compound	system	theory	remark	¹⁷O quadrupolar coupling constant C_Q [MHz]
amorphous In-Ga oxide (In:Ga = 1:5)	O atom (bonded to 1 In and 2 Ga; 3.96 Å from the defect) at an O vacancy holding one H (charge -1; as H on metal; the missing O was bonded to 3 Ga; nearest metals Ga at 1.8 Å, Ga at 1.8 Å, Ga at 2.6 Å, Ga at 3.4 Å and Ga at 3.5 Å)	HSE06 on r2SCAN geometries	such values missed their lab check; a learned potential made the glass; metals trap two of the electrons, and in HSE06 such forms are almost never as stable as charge +1; includes a lasting rearrangement of the glass	5.53
amorphous oxide of Ga and Zn in the atomic ratio 2:1	O atom (bonded to 3 Ga; to 2 Ga and 1 Zn without the defect; 2.98 Å from the defect) at an O vacancy holding two H (charge +2; as one H on metal and a hydroxyl; the missing O was bonded to 2 Ga and 1 Zn; nearest metals Ga at 1.7 Å, Zn at 2.0 Å, Ga at 2.5 Å, Zn at 2.9 Å and Ga at 3.1 Å)	HSE06 on r2SCAN geometries	such values missed their lab check; a learned potential made the glass; includes a lasting rearrangement of the glass	5.27